Calculated properties

Bi2InSbTe6 [Imm2], (010) surface, 6.3 Å film; MACE-MPA-0 (machine-learned potential); specific surface energy: 0.13 J/m2
Ru$_{2}$Mo$_{4}$NbTi(11$\bar{2}$0) slab [R$\bar{3}$m], film 4.4 angstroms in thickness; r2SCAN+D3(BJ)-ATM; average DOS within approximately ±0.2 eV of the Fermi level: 1.012 states/eV per atom
Bi$_{2}$MnZr$_{6}$ [P$\bar{6}$2m]; r2SCAN; average DOS within approximately ±0.4 eV of the Fermi level: 0.725 states/eV per atom; near-E$_{F}$ spin polarization: 4.50 %; max. atomic spin moment m$_{s}$: 3.083 Bohr magnetons
TiIr3 [P63/mmc], (0001) surface, 8.8 Å film; SG4; average DOS within approximately ±0.2 eV of the Fermi level: 1.254 states/eV per atom
In$_{4}$Pd$_{5}$Hf(110) slab [P4/mmm], film 4.7 angstroms in thickness; r2SCAN; average DOS within approximately ±0.2 eV of the Fermi level: 0.497 states/eV per atom
BaPd2Au [R-3m], (11-20) surface, 6.9 Å film; HSE06 (remark: doubtful: it includes the strain energy of another functional's geometry); specific surface energy: 0.80 J/m2
SrCa3Zn2 [P4mm], (110) surface, 5.3 Å film; BLYP (remark: doubtful); average DOS within approximately ±0.2 eV of the Fermi level: 0.969 states/eV per atom
SnMgSi$_{2}$O$_{6}$, neutral O vacancy (next to 1 Mg and 2 Si) in a sheet, 30-atom simulation cell; r2SCAN (remark: doubtful); E$_{vac}$ − E$_{VBM}$: 3.26 eV
chalcopyrite silver gallium selenide, substitutional Cu on the Ga site, 1 of 8 replaced; HSE06 (remark: doubtful); substitutional energy: 2.74 eV
Ir$_{3}$Nb [Pm$\bar{3}$m], substitutional Co on the Ir site, Co doping level: 4.17%; r2SCAN; average DOS within approximately ±0.4 eV of the Fermi level: 0.411 states/eV per atom
GaHf$_{2}$C(11$\bar{2}$0) slab [P6$_{3}$/mmc], film 4.9 angstroms in thickness; HSE06 (remark: doubtful: it includes the strain energy of another functional's geometry); specific surface energy: 2.48 J/m2
Zr4OsRu3Fe4Sn4 [P-43m]; r2SCAN; average volume per atom: 15.9 Å³ per atom
TaHf$_{2}$S$_{4}$Se$_{2}$ [P$\bar{3}$m1], substitutional P on the S site (site 2 of 2), 1 of 16 replaced; LDA; average DOS within approximately ±0.4 eV of the Fermi level: 0.284 states/eV per atom
Li6Nb2O7 [P-1]; PBEsol; computed widest gap in the density of states around E$_{F}$: 2.168 eV; computed gap between the highest occupied and lowest unoccupied levels: 0.054 eV
Zn$_{8}$Mg$_{2}$Se$_{8}$TeS [C2]; HSE06; computed band gap: 2.49 eV
Sc4PS4 [I4/m], neutral P vacancy, 36-atom cell; PBEsol; average DOS within approximately ±0.4 eV of the Fermi level: 0.399 states/eV per atom